First-principles data

| formula | system | functional | remark | net Bader charge of the hafnium atom in the ground state [e] | Bader charge on Hf in the core-hole state, including the charge of the hole [e] |
|---|---|---|---|---|---|
| bare monoclinic HfO2(001) | surface Hf atom (bonded to 5 O, and to 3 F of the adsorbate; 1.1 Å below the adsorbate-free surface's top heavy atom) beside intact adsorbed WF6, coverage 0.95 per nm² | r2SCAN on r2SCAN+rVV10 geometries | the surface is metastable, as it has a lower form; at best metastable, as a reacted form is lower; a bond of the surface opens | 2.67 | 2.83 |